DFT results

When interstitial H in Hf3O3N2 (Cm) (under the most favorable growth conditions for the defect) is calculated with r2SCAN with HSE06 band edges (remark: further charges may be stable), the midgap formation energy is 1.02 eV. When S vacancy in Ba3SnTeS4 (Cmcm) (site 8g at 0.23 0.23 0.25, in the growth that favours it most) is calculated with r2SCAN+rVV10 with HSE06 band edges (remark: further charges may be stable), the midgap formation energy is 0.52 eV. We ran r2SCAN on the (0001) surface of Sc4Ni2IrCu (R-3m) (ending in Cu over Sc and, on the other side, ending in Sc over Ni) and found that its mean specific surface energy is 1.52 J m⁻² and its mean surface stress (f_xx + f_yy)/2 (tension positive) is 1.4 N/m. When the (101) surface of PbGaO(BO3) (Pnma) (O-terminated, with B, Pb, 2 O, Pb and O beneath) is calculated with r2SCAN, the γ_surf is 0.73 J m⁻². We ran r2SCAN+U on the (0001) surface of CaNi(CO3)2 (R-3) (ending in half a plane of Ni over CO3, from the bulk band edges) and found that its E_vac − E_VBM is 6.69 eV. When a F atom occupying a Se lattice site in ordered Mg0.5Zn0.5Se (Cm) (at (0.68, 0, 0.55) on Wyckoff site 2a, growth optimized to form this defect) is calculated with r2SCAN+rVV10 with HSE06 band edges, the energy of formation for net charge +1 with the electron chemical potential at the VBM is -0.31 eV, the energy of formation for net charge 0 with the electron chemical potential at the VBM is 2.48 eV and the energy of formation for net charge -1 with the electron chemical potential at the VBM is 4.36 eV. We ran r2SCAN on the (10-10) surface of SrPdP (strontium palladium phosphide) (P63/mmc) (terminated by a half layer of Sr, with PdP beneath) and found that its γ_surf is 1.26 J m⁻². When a Hf atom occupying a Zr lattice site adjacent to an Y atom occupying a Zr lattice site in m-zirconium dioxide is calculated with PBE0 (remark: the host may rearrange around Y_Zr(+1)), the binding energy E_b (isolated defects minus complex) for (Hf_Zr–Y_Zr)• formed from Hf_Zr× + Y_Zr• is 0.01 eV.